Calculated properties

RhCl(CO)2(ads) on NH-precovered Rh(111) with a NH areal density of 6.0 × 10^14 cm⁻², in-plane cell area 1.01 nm²
functional: rev-vdW-DF2
remark: the layer rearranges into a higher form than its reference, and a lower one may exist
minimum Rh-Rh bond length between adsorbate and surface: 2.52 Å
minimum bond length from adsorbed-species carbon to surface rhodium: 1.97 Å
longest Rh-C bond length in the adsorbate: 1.99 Å
length of the C–O bond in the adsorbed state: 1.19 Å
length of the Rh–Cl bond in the adsorbed state: 2.31 Å

(111)-oriented silicon in which every top surface atom carries one H atom, etch step (*Si)GeH3 + H(g) → *Si• + GeH4(g) (H• breaking the last Ge-Si back bond, from the Ge side), simulation cell of 1.15 nm²
functional: r2SCAN+rVV10
remark: its k-points omit Γ, so the gap may be too wide
highest occupied level of the slab relative to the vacuum level before reaction: -5.06 eV
pre-reaction lowest unoccupied energy level of the slab with respect to vacuum: -3.62 eV
vacuum-aligned highest occupied level of the product slab, free of gaseous products: -5.06 eV
E_LUMO − E_vac of the slab (after the step, any gaseous product desorbed): -3.95 eV

gas-phase dissociative ionization e⁻ + SbH2Et → SbHEt⁺ + H + 2 e⁻
functional: B2GP-PLYP-D3(BJ)//ωB97X-D3(BJ)
remark: not checked against measurements
reaction threshold energy from thermochemistry at 0 K: 10.45 eV

vacant O site in amorphous In–Ga oxide (In:Ga = 1:2), number of atoms: 180, sample index: 5, Fermi level: CBM, reference: ½O2
functional: HSE06 (relaxed in HSE06)
remark: a learned potential made the glass; not checked against measurements
min. E_f over sites (charge state +2): 2.51 eV
min. E_f over sites (charge state 0): 2.72 eV

boron solute at the Σ3[1-10](112) symmetrical tilt grain boundary in body-centered cubic molybdenum, one solute per 0.73 nm² of boundary area
functional: RPBE
remark: only its sign in r2SCAN was checked against measurements
Δ(2γ_int) per solute atom in the Rice-Wang model, solute in the as-cleaved position (negative = embrittling): -0.35 eV

RuAl (space group Pm-3m), jump of one host Ru atom into a neighboring Ru vacancy, 2.98 Å jump with fractional vector 1, 0, 0
functional: PBEsol
remark: not checked against measurements
saddle-point energy relative to the initial state: 2.19 eV

atomic F adsorbed on 4H-SiC(000-1), with one H on each top C atom, 1.02/nm² coverage
functional: RPBE-D3//r2SCAN+rVV10
remark: not checked against measurements; a bond of the surface opens
adsorption energy (negative if bound): -2.80 eV
adsorption energy using one-half the total energy of free F2 as the zero: -1.82 eV

all-amorphous Al2O3-on-InGaZn4O7 stack, Al atom (bonded to 5 O at 1.83 to 1.94 Å; 3.7 Å from the defect's centre; 3.6 Å into the amorphous Al2O3 from the interface) at an O vacancy with added 2 H (charge +2; 0.1 Å into the amorphous Al2O3 from the interface) in a stack
functional: HSE06 ΔSCF
remark: atoms' shifts narrowly missed their lab check; one small model of the interface; includes a wider rearrangement of the stack; atoms move off their sites; the frozen core made Al's shifts 12% off in test molecules
E_B − ⟨E_B⟩ for Al 2p (average taken inside the amorphous Al2O3 without the defect): 1.58 eV

ruthenium (Ru) (space group P6_3/mmc, #194), solute element Si at the (0001)-oriented free surface, unreconstructed vicinal (01-19), alternating A/B steps, avg. terrace width 10.5 Å, substitution site: edge Ru of close-packed A step (square microfacet), 1 Si/8.1 Å of step
functional: PBEsol
z − z(unrelaxed step edge): -0.15 Å
Δx from the unrelaxed step edge (+x towards the lower terrace): -0.22 Å
shortest silicon-ruthenium distance: 2.49 Å

monoclinic gallium oxide, (V_{O}–N_{O}) defect complex, charge -1, on the O site with 3 Ga at 1.84 to 1.94 Å and the O site with 4 Ga at 1.87 to 2.07 Å, atom: Ga with 4 O at 1.92 to 2.12 Å and 1 N at 1.94 Å, 1.9 Å from the defect
functional: r2SCAN ΔSCF
remark: such values missed their lab check, which had only other elements
Ga 2p XPS chemical shift vs. the equivalent site in the defect-free crystal: -0.50 eV
Ga 2p XPS chemical shift vs. the mean of all gallium sites in the defect-free crystal: -0.55 eV
initial-state component of the gallium 2p XPS chemical shift, referenced to the same crystallographic site in the defect-free host: -0.20 eV
final-state contribution to the Ga 2p core-level shift relative to the same site in the perfect crystal: -0.30 eV

amorphous phase of In-Ga-Zn-O with 5:1:3 cation stoichiometry, O atom (of a hydroxyl; neighbours Zn at 1.91 Å (which has 4 O), Zn at 1.97 Å (4 O), Zn at 2.12 Å (5 O); H at 1.007 Å; 1.01 Å from the defect) at interstitial H (charge -1; as a hydroxyl; nearest metals Zn at 2.5 Å, Zn at 2.6 Å, Zn at 2.6 Å, In at 2.9 Å and In at 2.9 Å)
functional: HSE06 on r2SCAN geometries
remark: such values missed their lab check; a learned potential made the glass; metals trap two of the electrons, and in HSE06 such forms are almost never as stable as charge +1; includes a lasting rearrangement of the glass
NQCC C_Q for ¹⁷O: -4.25 MHz
asymmetry parameter η of the electric field gradient tensor: 0.39

a-InGaZnO4, metal atom (of those within 4 Å) whose 1s level changes most at interstitial H (charge +1)
functional: LAK ΔSCF on r2SCAN geometries
remark: not checked against measurements; a learned potential made the glass; some sites aren't minima in HSE06; some sites include a lasting rearrangement of the glass
Zn 2p binding energy shift scatter (1σ, 25 sites where the selected atom is Zn): 0.33 eV

amorphous Si3N4 with 4.3 NH2 and 4.3 NH per nm², RuO4 adsorbed on a full inhibitor layer of hexafluoroacetylacetone (enol) (bound by Hhfac + NH2* → C5HO2F6* + NH3; 1.7 per nm²), less one molecule per cell,, 1.16 nm² cell
functional: HSE06-D3(BJ)//r2SCAN+rVV10
remark: not checked against measurements; one patch of a glass that a learned potential made; the slab has a lower form
molecular ΔE_ads (negative for binding): -0.65 eV

iridium adatom on tantalum (100)
functional: transition-state theory on r2SCAN+rVV10
remark: this method missed its lab check on barriers
hopping rate per path in the easiest direction at 25 °C: 1.2e-28 s⁻¹
hopping rate per path in the easiest direction at 100 °C: 1.5e-20 s⁻¹
hopping rate per path in the easiest direction at 250 °C: 2.6e-11 s⁻¹
hopping rate per path in the easiest direction at 400 °C: 3.5e-06 s⁻¹

amorphous Al2O3 with 7.2 OH per nm², surface Al atom (bonded to 4 O, and to C of the adsorbate; 1.5 Å below the adsorbate-free surface's top heavy atom) beside reacted InMe3 (split into C2H6In (on O) and CH3 (on Al)), coverage 0.90 per nm²
functional: r2SCAN ΔSCF on r2SCAN+rVV10 geometries
remark: its lab check passed, but had no case like this; one small patch, and a learned potential made the glass; the surface is metastable, as it has a lower form; other products may be lower
ΔBE(Al 2p3/2) vs. the substrate peak: -0.15 eV
Al 2p3/2 XPS shift due to initial-state effects, measured from the substrate's own peak: -0.15 eV
relaxation contribution to the Al 2p3/2 chemical shift with respect to the substrate peak: 0.00 eV

aqueous cleavage of the Si-C bond of Si(OH)3-CH2SiH3 (a cluster model of SiC or SiCO) by F⁻ with NH4⁺, microsolvated by 3 additional H2O, c(preassociated etchant) = 1 mol/L, associative path
functional: ωB97M-V/SMD//B3LYP-D4
remark: this method missed its lab check
reactant complex (RC) electronic energy relative to infinitely separated reactants: -59.3 kJ mol⁻¹
E_el(TS1, Si-F formation) − E_el(separated reactants): -19.1 kJ mol⁻¹
ΔE_elec of the intermediate (adduct) vs. separated reactants: -38.2 kJ mol⁻¹
E_elec(TS2, Si–C breaking and H transfer) − E_elec(separated reactants): 75.2 kJ mol⁻¹
electronic energy of the post-reaction complex with respect to the separated reactants: -113.3 kJ mol⁻¹